First-principles data

## KTlI2 in R3m, rhombohedral, +1.5% uniaxial strain along [11-20]
PBEsol results
ε(0): 10

## MgIn2Se2S2 in P1, triclinic
r2SCAN results
ε(0): 8